ZrAlN2 [I41/amd] by PET-OMat-S (machine-learned potential) → bulk modulus B_0 238 GPa